With DFT (r2SCAN), we obtain for RbSc3Se4 [P6_3/mmc, No. 194] a theoretical density of 4.69 g/cc, an E_compound − E_competing phases of 18 meV/atom, a crystal binding energy relative to isolated atoms of 4.69 eV atom⁻¹ and an electronic density of states at the Fermi level N(EF) of 0.47 per eV per atom.

Calculations on SrZnBi2 [Cmcm, No. 63] with r2SCAN+rVV10 yield a volume of 28.9 Å^3/atom.